DFT results

We ran r2SCAN on W solutes at the symmetric Σ11 (113)[1-10] tilt boundary in fcc Ir (GB solute coverage = 1.17 atoms nm⁻²) (remark: this method missed its lab check) and found that its lowest segregation energy E_seg,min with respect to the most stable solute site in bulk Ir (negative if bound) is -0.05 eV.